First-principles data

Crystal  System  Functional  Bader charge on Pt in the ground state [e]  Final-state partial charge on Pt from Bader analysis, including the charge of the core hole [e]
bare Pt(111)  surface Pt atom (bonded to 9 Pt, and to Hf of the adsorbate; 0.1 Å above the adsorbate-free surface's top heavy atom) beside intact adsorbed HfCl4, coverage 0.94 per nm²  r2SCAN on r2SCAN+rVV10 geometries  -0.38  -0.29